With r2SCAN on HSE06 geometries, we obtain for Ir on In's site in bixbyite In2O3 (Ia-3) (charge +1, spin 1/2, on the In site with 6 O at a mean 2.18 Å, about Ci symmetry, nucleus: In with 6 O at 2.11 to 2.22 Å, 3.83 Å from the atom with the most spin, mean of 4 alike) (remark: the isotropic part lacks core polarization) an isotropic hyperfine coupling constant a<sub>iso</sub> for ¹¹⁵In of 10.1 MHz and an axial component of the ¹¹⁵In hyperfine tensor, (A∥ − a<sub>iso</sub>)/2 of 1.23 MHz. Calculations on Ga<sub>P</sub> in zinc-blende InP (charge -1, spin 1/2, about C1 symmetry, nucleus: In with 1 Ga at 2.55 Å and 3 P at 2.57 to 2.62 Å, 2.55 Å from the atom with the most spin) with HSE06 (remark: the isotropic part lacks core polarization) yield an isotropic hyperfine coupling constant a<sub>iso</sub> for ¹¹⁵In of 215 MHz and an axial component of the ¹¹⁵In hyperfine tensor, (A∥ − a<sub>iso</sub>)/2 of 24.1 MHz.